Simulation summary

Within r2SCAN, Rh₄Sb₃Te₅ (space group R3) is found to have a density of states at the Fermi level of 0.38 per eV per atom.